DFT results

r²SCAN, with faces that a learned potential relaxed and DFT didn't gives Sc<sub>3</sub>TeSe (space group #11) a nanoparticle formation energy ΔE<sub>f</sub> at a size of 5 nm, using slab models relaxed only with a machine-learned interatomic potential of -1.027 eV per atom.

r²SCAN+rVV10, with faces that a learned potential relaxed and DFT didn't predicts that Tl2Hg3Se4 (space group C2/c) has a nanoparticle formation energy ΔE<sub>f</sub> at a size of 5 nm, using slab models relaxed only with a machine-learned interatomic potential of -0.257 eV per atom.

r²SCAN, with faces that a learned potential relaxed and DFT didn't gives SnGaO<sub>2</sub> (space group #166) a nanoparticle formation energy ΔE<sub>f</sub> at a size of 5 nm, using slab models relaxed only with a machine-learned interatomic potential of -1.451 eV per atom.

r²SCAN+rVV10, with faces that a learned potential relaxed and DFT didn't gives GeSi2Se6 (space group Fdd2) a nanoparticle formation energy ΔE<sub>f</sub> at a size of 5 nm, using slab models relaxed only with a machine-learned interatomic potential of -0.336 eV per atom.

r²SCAN+U, with faces that a learned potential relaxed and DFT didn't predicts that CdCu<sub>2</sub>O<sub>4</sub> (space group #88) has a nanoparticle formation energy ΔE<sub>f</sub> at a size of 5 nm, using slab models relaxed only with a machine-learned interatomic potential of -0.722 eV per atom.

r²SCAN, with faces that a learned potential relaxed and DFT didn't gives Na<sub>4</sub>SeO<sub>5</sub> (space group #2) a nanoparticle formation energy ΔE<sub>f</sub> at a size of 5 nm, using slab models relaxed only with a machine-learned interatomic potential of -1.419 eV per atom.

r²SCAN, with faces that a learned potential relaxed and DFT didn't predicts that Dy3Lu2Se7 (space group C2/m) has a nanoparticle formation energy ΔE<sub>f</sub> at a size of 5 nm, using slab models relaxed only with a machine-learned interatomic potential of -1.962 eV per atom.

r²SCAN+rVV10, with faces that a learned potential relaxed and DFT didn't gives Bi<sub>2</sub>AlGa (space group #122) a nanoparticle formation energy ΔE<sub>f</sub> at a size of 5 nm, using slab models relaxed only with a machine-learned interatomic potential of 0.157 eV per atom.

r²SCAN+rVV10, with faces that a learned potential relaxed and DFT didn't gives NaRbTe<sub>5</sub> (space group #8) a nanoparticle formation energy ΔE<sub>f</sub> at a size of 5 nm, using slab models relaxed only with a machine-learned interatomic potential of -0.453 eV per atom.

r²SCAN, with faces that a learned potential relaxed and DFT didn't gives MoTiN<sub>2</sub> (space group #62) a nanoparticle formation energy ΔE<sub>f</sub> at a size of 5 nm, using slab models relaxed only with a machine-learned interatomic potential of -0.918 eV per atom.

r²SCAN, with faces that a learned potential relaxed and DFT didn't predicts that zinc aluminate spinel has a nanoparticle formation energy ΔE<sub>f</sub> at a size of 5 nm, using slab models relaxed only with a machine-learned interatomic potential of -2.740 eV per atom.

r²SCAN, with faces that a learned potential relaxed and DFT didn't gives TiZr<sub>2</sub>N (space group #71) a nanoparticle formation energy ΔE<sub>f</sub> at a size of 5 nm, using slab models relaxed only with a machine-learned interatomic potential of -0.735 eV per atom.

r²SCAN, with faces that a learned potential relaxed and DFT didn't gives Sr3LaMn2O8 (space group Amm2) a nanoparticle formation energy ΔE<sub>f</sub> at a size of 5 nm, using slab models relaxed only with a machine-learned interatomic potential of -2.796 eV per atom.

r²SCAN+rVV10, with faces that a learned potential relaxed and DFT didn't gives Ce2BiTe (space group No. 123) a nanoparticle formation energy ΔE<sub>f</sub> at a size of 5 nm, using slab models relaxed only with a machine-learned interatomic potential of -1.238 eV per atom.

r²SCAN, with faces that a learned potential relaxed and DFT didn't gives DyAg2In (space group Fm-3m) a nanoparticle formation energy ΔE<sub>f</sub> at a size of 5 nm, using slab models relaxed only with a machine-learned interatomic potential of -0.208 eV per atom.

r²SCAN, with faces that a learned potential relaxed and DFT didn't predicts that Co<sub>7</sub>Ti<sub>6</sub> (space group #166) has a nanoparticle formation energy ΔE<sub>f</sub> at a size of 5 nm, using slab models relaxed only with a machine-learned interatomic potential of 0.041 eV per atom.

r²SCAN, with faces that a learned potential relaxed and DFT didn't predicts that hexagonal InFeO<sub>3</sub> (face: (1 0 10)) has a nanoparticle formation energy ΔE<sub>f</sub> at a size of 5 nm, using slab models relaxed only with a machine-learned interatomic potential of -1.619 eV per atom.

r²SCAN+rVV10, with faces that a learned potential relaxed and DFT didn't predicts that Y3Cu4Sn4 (space group Immm) has a nanoparticle formation energy ΔE<sub>f</sub> at a size of 5 nm, using slab models relaxed only with a machine-learned interatomic potential of -0.381 eV per atom.

r²SCAN, with faces that a learned potential relaxed and DFT didn't predicts that TlC4N4H2 (space group C2/c) has a nanoparticle formation energy ΔE<sub>f</sub> at a size of 5 nm, using slab models relaxed only with a machine-learned interatomic potential of 0.169 eV per atom.

r²SCAN, with faces that a learned potential relaxed and DFT didn't predicts that AlTa<sub>3</sub>B<sub>8</sub> (space group #191) (face: (1 0 4)) has a nanoparticle formation energy ΔE<sub>f</sub> at a size of 5 nm, using slab models relaxed only with a machine-learned interatomic potential of -0.371 eV per atom.

r²SCAN, with faces that a learned potential relaxed and DFT didn't predicts that NiZr<sub>2</sub>P (space group #11) has a nanoparticle formation energy ΔE<sub>f</sub> at a size of 5 nm, using slab models relaxed only with a machine-learned interatomic potential of -0.802 eV per atom.

r²SCAN, with faces that a learned potential relaxed and DFT didn't gives Zr<sub>4</sub>SiC<sub>2</sub> (space group #63) a nanoparticle formation energy ΔE<sub>f</sub> at a size of 5 nm, using slab models relaxed only with a machine-learned interatomic potential of -0.592 eV per atom.

r²SCAN+rVV10, with faces that a learned potential relaxed and DFT didn't gives Sc<sub>3</sub>Te (space group #63) a nanoparticle formation energy ΔE<sub>f</sub> at a size of 5 nm, using slab models relaxed only with a machine-learned interatomic potential of -0.468 eV per atom.

r²SCAN, with faces that a learned potential relaxed and DFT didn't gives C49 zirconium disilicide (face: (0 1 0)) a nanoparticle formation energy ΔE<sub>f</sub> at a size of 5 nm, using slab models relaxed only with a machine-learned interatomic potential of -0.411 eV per atom.